Calculated properties

[r²SCAN] MgPt5 in Cmmm: formation enthalpy = -0.44 eV/atom
[r²SCAN] orthorhombic Co₆Hf₅Sc in Immm: formation enthalpy = -0.41 eV/atom
[r²SCAN] cubic Ni₂₁Er₂B₆ in Fm3̄m: formation enthalpy = -0.34 eV/atom
[r²SCAN] Fe2Ni8Ge in C2/m: formation enthalpy = -0.11 eV/atom
[r²SCAN] triclinic Pa₉CeO₂₀ in P1̄: formation enthalpy = -3.87 eV/atom
[r²SCAN] cubic AgPd₄Y in F4̄3m: formation enthalpy = -0.56 eV/atom
[r²SCAN+rVV10] tetragonal Na₂KRbS₂ in P4mm: formation enthalpy = -1.29 eV/atom
[r²SCAN] orthorhombic Sn₃Ni₅Sr in Cmcm: formation enthalpy = -0.23 eV/atom